DFT results

Mn3SbN (manganese antimony nitride) (#115), (100)-oriented surface / r2SCAN / specific surface energy: 0.88 J m⁻²
NiY (#221), (110)-oriented surface, non-spin-polarized / r2SCAN / specific surface energy: 1.18 J m⁻²
CRh3Sc (#221), (111)-oriented surface / r2SCAN / specific surface energy: 2.10 J m⁻²
LuPd3 (Pm-3m), (111) surface / r2SCAN / specific surface energy: 1.58 J m⁻²
Ti5Al3 (I4/mmm), (114) surface / r2SCAN / specific surface energy: 1.95 J m⁻²
Nb (columbium), (110)-oriented surface / r2SCAN / specific surface energy: 2.21 J m⁻² [measured: Nb (Im-3m): mean surface energy = 2.1 J/m² (high temperature, printed temperature unit doubtful)]
LiNdSeS (R3m), (0001) surface, another cut / r2SCAN (remark: may be polar) / specific surface energy: 0.87 J m⁻²
BeCu (#221), (210)-oriented surface / PBE / specific surface energy: 1.97 J m⁻²
AlLaMg (#74), (013)-oriented surface / r2SCAN / specific surface energy: 1.08 J m⁻²
Pd2SnY (#225), (111)-oriented surface / r2SCAN / specific surface energy: 1.25 J m⁻²
L12 Ir3V, (221)-oriented surface / r2SCAN / specific surface energy: 3.08 J m⁻²
Ge2Pd2Y (#139), (103)-oriented surface / r2SCAN / specific surface energy: 1.04 J m⁻²